1T'-WTe<sub>2</sub> [P2<sub>1</sub>/m] by r²SCAN+rVV10 -> calculated band gap in the presence of spin-orbit coupling 0.00 eV [experimental value: WTe2 (1T', 6-layer polytype): band gap 0.06 eV (quantum spin Hall monolayer on bilayer graphene/6H-SiC, scanning tunneling spectroscopy)]
tetragonal TiV2AuN [#123] by DFT-r2SCAN -> calculated band gap in the presence of spin-orbit coupling 0.00 eV
Ra2CmOsO6 [Fm-3m] by DFT-r2SCAN -> calculated band gap in the presence of spin-orbit coupling 0.48 eV
MgPd<sub>4</sub>Au<sub>3</sub> [I4/mmm] by DFT-r2SCAN -> calculated band gap in the presence of spin-orbit coupling 0.00 eV
ordered Sn<sub>2</sub>Se<sub>2.5</sub>S<sub>0.5</sub> [C2/m] by r²SCAN+rVV10 -> calculated band gap in the presence of spin-orbit coupling 0.00 eV
Ba<sub>6</sub>Bi<sub>2</sub>PTe [P2<sub>1</sub>/c] by r²SCAN+rVV10 -> calculated band gap in the presence of spin-orbit coupling 0.00 eV
Mg<sub>2</sub>In<sub>9</sub>Bi [P4/mmm] by DFT-r2SCAN -> calculated band gap in the presence of spin-orbit coupling 0.00 eV
CrCo<sub>5</sub>Ir<sub>6</sub> [Immm] by DFT-r2SCAN -> calculated band gap in the presence of spin-orbit coupling 0.00 eV
La<sub>2</sub>RhIr [Amm2] by DFT-r2SCAN -> calculated band gap in the presence of spin-orbit coupling 0.00 eV
LiPa<sub>9</sub>O<sub>20</sub> [P-1] by DFT-r2SCAN -> calculated band gap in the presence of spin-orbit coupling 0.00 eV
CaRh<sub>2</sub>Sn [P4/mmm] by DFT-r2SCAN -> calculated band gap in the presence of spin-orbit coupling 0.00 eV
ordered BaHf<sub>0.125</sub>Ti<sub>0.875</sub>O<sub>3</sub> [I4mm] by DFT-HSE06 -> calculated band gap in the presence of spin-orbit coupling 3.34 eV
YGaSn2 [P4/mmm] by DFT-r2SCAN -> calculated band gap in the presence of spin-orbit coupling 0.00 eV
HfRh<sub>5</sub>Si [P4/mmm] by DFT-r2SCAN -> calculated band gap in the presence of spin-orbit coupling 0.00 eV
YbCo<sub>2</sub>Si<sub>2</sub> [I4/mmm] by DFT-r2SCAN -> calculated band gap in the presence of spin-orbit coupling 0.00 eV
HgPbP14 [Pnma] by DFT-HSE06 -> calculated band gap in the presence of spin-orbit coupling 1.99 eV
Th6Mg23 [Fm-3m] by DFT-r2SCAN -> calculated band gap in the presence of spin-orbit coupling 0.00 eV
PdPtBi [C2/m] by DFT-r2SCAN -> calculated band gap in the presence of spin-orbit coupling 0.00 eV
LuHI [R-3m] by DFT-HSE06 -> calculated band gap in the presence of spin-orbit coupling 0.00 eV
WFe<sub>2</sub>Rh<sub>5</sub> [I4/mmm] by DFT-r2SCAN -> calculated band gap in the presence of spin-orbit coupling 0.00 eV
Ni<sub>3</sub>CoTe<sub>8</sub> [C2/m] by r²SCAN+rVV10 -> calculated band gap in the presence of spin-orbit coupling 0.00 eV
Ba5IrBi2 [Pnma] by r²SCAN+rVV10 -> calculated band gap in the presence of spin-orbit coupling 0.00 eV
Mn<sub>2</sub>Au<sub>3</sub>Al [Cmmm] by DFT-r2SCAN -> calculated band gap in the presence of spin-orbit coupling 0.00 eV
CmTe2O5Br [I4/mmm] by r²SCAN+rVV10 -> calculated band gap in the presence of spin-orbit coupling 2.77 eV